First-principles data

Compound, System, Functional, Remark, Result
pristine GaAs (110) facet, "C atom (in C6H18N3Ti; bonded to 3 H and N; one of 6 alike) of the adsorbed product of the step Ti(NMe2)4 → Ti(NMe2)3* + NMe2*, coverage 0.74 × 10¹⁴ cm⁻²", PBEsol ΔSCF on r2SCAN+rVV10 geometries, "its lab check passed, but had no case like this; the product may have lower forms", "core-level C 1s binding energy (from the vacuum level of the adsorbate-free surface, calibrated to one measured line) 290.72 eV"
"indium gallium oxide (amorphous, 1 In per 5 Ga)", "random O atom, non-defective", r2SCAN with half a core hole, such values missed their lab check; a learned potential made the glass, "centroid of the O K-edge absorption (over 528 to 548 eV, with 1 eV broadening, calibrated to ZnO's measured peak, mean over 64 sites) 539.27 eV; centroid of the O K-edge absorption (over 528 to 548 eV, with 1 eV broadening, calibrated to ZnO's measured peak, lowest of 64 sites) 538.74 eV; centroid of the O K-edge absorption (over 528 to 548 eV, with 1 eV broadening, calibrated to ZnO's measured peak, highest of 64 sites) 540.20 eV; scatter (1σ) of the centroid of the O K-edge absorption (over 64 sites) 0.29 eV; centroid of the O K-edge absorption (over 528 to 548 eV, with 1 eV broadening, calibrated to ZnO's measured peak, mean over the 37 sites where it's bonded to 3 Ga) 539.41 eV; centroid of the O K-edge absorption (over 528 to 548 eV, with 1 eV broadening, calibrated to ZnO's measured peak, mean over the 21 sites where it's bonded to 1 In and 2 Ga) 539.10 eV"